r2SCAN gives Mn2Fe21B6 (Fm-3m) an averaged Mn self-IFC of 101 N/m, an averaged Fe self-IFC of 183 N/m and an averaged B self-IFC of 184 N/m. r2SCAN gives Gd6BiO12 (R-3) an averaged Gd self-IFC of 189 N/m, an averaged Bi self-IFC of 442 N/m and an averaged O self-IFC of 143 N/m. r2SCAN gives BaP4O11 (P21/c) an averaged Ba self-IFC of 106 N/m, an averaged P self-IFC of 1037 N/m and an averaged O self-IFC of 400 N/m. r2SCAN predicts that ullmannite-type IrSbS has an averaged Ir self-IFC of 282 N/m, an averaged Sb self-IFC of 253 N/m and an averaged S self-IFC of 186 N/m.